Calculated properties

Within r2SCAN meta-GGA, FeCo₂Zn (No. 123) is found to have a real part ε_1 of the complex permittivity for 633 nm light of -7.4 and an imaginary relative permittivity (2nk) at 633 nm of 22. Within r2SCAN meta-GGA, Pr2NdPmN4 (P2/m) (remark: 4f levels left out) is found to have a calculated E_g of 0.11 eV. Sr₄Pd₅ZnP₆ (No. 71) was studied in r2SCAN meta-GGA, where its Im ε_inter at ħω = 3 eV equals 8.5 and its Im ε_inter at ħω = 5 eV equals 6.4. Pd2CuZn (P4/mmm) was studied in r2SCAN meta-GGA, where its orbital-resolved DOS at E_F for Pd 4d (eV⁻¹ per Pd atom) equals 0.097, its orbital-resolved DOS at E_F for Cu 3d (eV⁻¹ per Cu atom) equals 0.11 and its orbital-resolved DOS at E_F for Zn 3d (eV⁻¹ per Zn atom) equals 0.006. Within r²SCAN+rVV10, EuGdAgTe3 (P21/m) is found to have a modulus of the Eu atomic spin moment with SO coupling of 6.85 μ_B, a modulus of the Gd atomic spin moment with SO coupling of 7.01 μ_B and a spin contribution to the total magnetic moment with SOC of 13.95 μB per formula unit. Sc₅As₄S (No. 87) was studied in r2SCAN meta-GGA, where its plasma energy equals 3.50 eV, its RMS Fermi velocity equals 6.77 ×10⁵ m/s, its ρλ equals 27.6 ×10⁻¹⁶ Ω m², its ħω_p,min equals 3.46 eV, its maximum plasma frequency equals 3.58 eV and its figure of merit ρλ along the optimal transport axis equals 26.2 ×10⁻¹⁶ Ω m². Within r2SCAN meta-GGA, Ba₂AgGe (No. 11) is found to have a 450 nm reflectance of 42 %, a 550 nm reflectance of 42 %, a 633 nm reflectance of 39 % and a 650 nm reflectance of 40 %. Ta₄MnFe₃ (No. 123) was studied in r2SCAN meta-GGA, where its plasma energy equals 4.37 eV, its RMS Fermi velocity equals 4.50 ×10⁵ m/s, its ρλ equals 12.6 ×10⁻¹⁶ Ω m², its ħω_p,min equals 3.49 eV, its maximum plasma frequency equals 4.74 eV and its figure of merit ρλ along the optimal transport axis equals 10.5 ×10⁻¹⁶ Ω m². C₁₅H₁₈O₅S₂ (No. 9) was studied in r²SCAN+rVV10, where its effective mass m_n* for electrons 3° away from [101̄] equals 7.0 m_0 and its effective mass m_n* for electrons 15° away from [101] equals 16 m_0. Within r2SCAN meta-GGA, CePaO₄ (No. 166) is found to have an average net Bader charge per Ce atom of 2.18 e, an average net Bader charge per Pa atom of 2.96 e and an average net Bader charge per O atom of -1.28 e. SrPdZnGa₂ (No. 119) was studied in r2SCAN meta-GGA, where its Pd 4d electron count per atom (filled states) equals 9.4, its palladium 4d band centre (filled states only, Fermi level at zero) equals -3.19 eV, its Zn 3d electron count per atom (filled states) equals 9.9, its zinc 3d band centre (filled states only, Fermi level at zero) equals -7.50 eV, its Ga 4s electron count per atom (filled states) equals 1.4 and its gallium 4s band centre (filled states only, Fermi level at zero) equals -6.45 eV. NaTaVO5 (C2/c) was studied in r²SCAN+U, where its zz component of the Na electric-field-gradient tensor in its principal axis system equals 1.28 ×10²¹ V/m², its η_Q(Na) equals 0.50, its magnitude of C_Q(Na) equals 3.21 MHz, its Na NQR frequency ν_NQR (highest line) equals 1.67 MHz, its zz component of the Ta electric-field-gradient tensor in its principal axis system equals -16.4 ×10²¹ V/m² and its η_Q(Ta) equals 0.19.